Calculated properties

## La4Rh2Cu3Au in Cm, +1% biaxial strain in the (001) plane
vdW-DF-C09 results
electronic density of states near the Fermi level (within about 0.2 eV): 0.629 states/eV per atom

## Ni2SSe2 in R-3m
LDA results
electronic density of states near the Fermi level (within about 0.2 eV): 0.639 states/eV per atom

## Ir<sub>4</sub>Mn<sub>3</sub> in #139
PBEsol results
remark: doubtful
electronic density of states near the Fermi level (within about 0.2 eV): 1.131 states/eV per atom

## ScRuCuSn in F-43m, on the lattice of ScCoCuSn
PBEsol results
electronic density of states near the Fermi level (within about 0.2 eV): 0.638 states/eV per atom
mean carrier speed at the Fermi energy: 4.377 10⁵ m/s
polycrystalline shear modulus in the Voigt-Reuss-Hill approximation: 48.50 GPa
Young's modulus (Voigt–Reuss–Hill average): 134.5 GPa
elastic stiffness coefficient c<sub>11</sub>: 223.5 GPa
elastic stiffness coefficient c<sub>12</sub>: 183.2 GPa

## HfS2Se2Ta, nanosheet, isotropic in-plane strain of +4.8%
r2SCAN+SOC results
electronic density of states near the Fermi level (within about 0.2 eV): 0.519 states/eV per atom

## Mn<sub>3</sub>VSe<sub>6</sub> in #148, under biaxial strain of +1.6% in the (0001) plane
PBEsol results
electronic density of states near the Fermi level (within about 0.2 eV): 0.734 states/eV per atom
near-E<sub>F</sub> spin polarization: -3.07 %
largest single-site spin moment (m<sub>max</sub>): 3.061 μ_B
strain energy per atom: 2.501 meV per atom
mean in-plane stress (negative in compression): 1.464 GPa

## Pb<sub>3</sub>Ni<sub>2</sub>IrLa<sub>3</sub> in #189, under biaxial strain of -1.5% in the (0001) plane
PBEsol results
electronic density of states near the Fermi level (within about 0.2 eV): 0.500 states/eV per atom
strain energy per atom: 4.114 meV per atom
mean in-plane stress (negative in compression): -1.953 GPa

## CoSmSi in #129, P = 3 GPa
PBEsol+SOC results
electronic density of states near the Fermi level (within about 0.2 eV): 3.082 states/eV per atom
largest single-site spin moment (m<sub>max</sub>): 5.412 μ_B
maximum absolute local orbital moment: 1.676 μ_B

## Pd<sub>4</sub>VW in #123
SCAN results
electronic density of states near the Fermi level (within about 0.2 eV): 0.860 states/eV per atom

## Cr<sub>2</sub>Nb<sub>2</sub>RuN<sub>5</sub> in #44
HSE06 results
electronic density of states near the Fermi level (within about 0.2 eV): 0.192 states/eV per atom
near-E<sub>F</sub> spin polarization: -9.77 %
largest single-site spin moment (m<sub>max</sub>): 2.438 μ_B

## ScCaSb<sub>2</sub> in #139, under biaxial strain of +3.6% in the (001) plane
PBEsol results
electronic density of states near the Fermi level (within about 0.2 eV): 0.709 states/eV per atom
strain energy per atom: 18.77 meV per atom
mean in-plane stress (negative in compression): 2.913 GPa

## WC-type niobium(III) nitride, +1.5% shear deformation between [11-20] and [1-100]
MVS results
electronic density of states near the Fermi level (within about 0.2 eV): 0.063 states/eV per atom

## PtSbSe in #31
LDA results
electronic density of states near the Fermi level (within about 0.2 eV): 0.496 states/eV per atom
polycrystalline shear modulus in the Voigt-Reuss-Hill approximation: 33.48 GPa
Young's modulus (Voigt–Reuss–Hill average): 92.03 GPa
energy difference ΔE with respect to the P213 phase: 49.20 meV per atom
ν (Hill average): 0.375
polycrystalline longitudinal sound velocity: 4.093 km/s

## LaPdIn2Si in I4mm, +3.6% shear strain between [001] and [100]
r2SCAN results
electronic density of states near the Fermi level (within about 0.2 eV): 0.284 states/eV per atom
strain energy per atom: 3.979 meV per atom
τ: 1.576 GPa

## Al<sub>2</sub>PtHf<sub>6</sub> in #189, under uniaxial strain of -0.8% in the [1-100] direction
LDA results
electronic density of states near the Fermi level (within about 0.2 eV): 0.910 states/eV per atom

## Ru<sub>2</sub>ScBP in #63, in the unit cell of YRu<sub>2</sub>BP
PBEsol+U+SOC results
electronic density of states near the Fermi level (within about 0.2 eV): 0.523 states/eV per atom